We ran GGA-PBEsol on Ni3Cr (I4/mmm) (remark: not the ground state) and found that its density is 8.998 g/cm³, its mean distance to the closest neighbouring atom is 2.443 Å, its a is 3.455 Å, its lattice parameter c is 7.051 Å and its mean bond length between the Cr site and its 12 nearest neighbours is 2.460 Å.